DFT results

- amorphous Ga–Ge–Se–S (20 at.% Ga, 18 at.% Ge, 12 at.% Se and 50 at.% S): r²SCAN+rVV10 (remark: a learned potential made the glass; its conductivities tend to be high) Cahill-Pohl minimum thermal conductivity at 300 K 0.42 W/(m K), Cahill-Pohl minimum thermal conductivity at high temperature 0.44 W/(m K), longitudinal speed of sound 3.18 km/s, transverse speed of sound 1.80 km/s
- amorphous Ge–Sb–Te–Se (29 at.% Ge, 19 at.% Sb, 23 at.% Te and 29 at.% Se): r²SCAN+rVV10 (remark: a learned potential made the glass; its conductivities tend to be high) Cahill-Pohl minimum thermal conductivity at 300 K 0.29 W/(m K), Cahill-Pohl minimum thermal conductivity at high temperature 0.30 W/(m K), longitudinal speed of sound 2.47 km/s, transverse speed of sound 1.35 km/s
- amorphous Sn75W13In12 oxide: r²SCAN+rVV10 (remark: a learned potential made the glass) Cahill-Pohl minimum thermal conductivity at 300 K 0.93 W/(m K), Cahill-Pohl minimum thermal conductivity at high temperature 1.0 W/(m K), longitudinal speed of sound 5.04 km/s, transverse speed of sound 2.63 km/s
- amorphous Zr₀.₅₈Hf₀.₁₅Sc₀.₁₄Ta₀.₁₃Ox: r²SCAN+rVV10 (remark: a learned potential made the glass) Cahill-Pohl minimum thermal conductivity at 300 K 1.0 W/(m K), Cahill-Pohl minimum thermal conductivity at high temperature 1.2 W/(m K), longitudinal speed of sound 5.48 km/s, transverse speed of sound 2.87 km/s
- a-Si–C–H (38 at.% Si, 38 at.% C and 24 at.% H, mass density 2.109 g cm⁻³): r²SCAN+rVV10 (remark: a learned potential made the glass) Cahill-Pohl minimum thermal conductivity at 300 K 1.5 W/(m K), Cahill-Pohl minimum thermal conductivity at high temperature 2.0 W/(m K), longitudinal speed of sound 8.42 km/s, transverse speed of sound 5.42 km/s
- amorphous Ge–Sb–Se–S (10 at.% Ge, 28 at.% Sb, 52 at.% Se and 10 at.% S): r²SCAN+rVV10 (remark: a learned potential made the glass; its conductivities tend to be high) Cahill-Pohl minimum thermal conductivity at 300 K 0.26 W/(m K), Cahill-Pohl minimum thermal conductivity at high temperature 0.26 W/(m K), longitudinal speed of sound 2.19 km/s, transverse speed of sound 1.18 km/s
- amorphous aluminum barium strontium oxynitride (Al₀.₇₆Ba₀.₁₂Sr₀.₁₂O₀.₈₂₄N₀.₃₇): r²SCAN+rVV10 (remark: a learned potential made the glass) Cahill-Pohl minimum thermal conductivity at 300 K 1.1 W/(m K), Cahill-Pohl minimum thermal conductivity at high temperature 1.3 W/(m K), longitudinal speed of sound 6.52 km/s, transverse speed of sound 3.53 km/s
- amorphous La₀.₇₂Sr₀.₂₈Ox: r²SCAN+rVV10 (remark: a learned potential made the glass) Cahill-Pohl minimum thermal conductivity at 300 K 0.64 W/(m K), Cahill-Pohl minimum thermal conductivity at high temperature 0.68 W/(m K), longitudinal speed of sound 4.17 km/s, transverse speed of sound 2.12 km/s
- amorphous Zr84Ti16 oxide: r²SCAN+rVV10 (remark: a learned potential made the glass) Cahill-Pohl minimum thermal conductivity at 300 K 1.1 W/(m K), Cahill-Pohl minimum thermal conductivity at high temperature 1.3 W/(m K), longitudinal speed of sound 6.08 km/s, transverse speed of sound 3.07 km/s
- amorphous Ti40Nb11Bi8Te41 oxide: r²SCAN+rVV10 (remark: a learned potential made the glass) Cahill-Pohl minimum thermal conductivity at 300 K 0.75 W/(m K), Cahill-Pohl minimum thermal conductivity at high temperature 0.80 W/(m K), longitudinal speed of sound 3.99 km/s, transverse speed of sound 2.23 km/s
- amorphous Ge48S37Se15: r²SCAN+rVV10 (remark: a learned potential made the glass; its conductivities tend to be high) Cahill-Pohl minimum thermal conductivity at 300 K 0.42 W/(m K), Cahill-Pohl minimum thermal conductivity at high temperature 0.44 W/(m K), longitudinal speed of sound 3.15 km/s, transverse speed of sound 1.77 km/s
- amorphous Hf82Zr18 oxide: r²SCAN+rVV10 (remark: a learned potential made the glass) Cahill-Pohl minimum thermal conductivity at 300 K 0.95 W/(m K), Cahill-Pohl minimum thermal conductivity at high temperature 1.1 W/(m K), longitudinal speed of sound 4.99 km/s, transverse speed of sound 2.56 km/s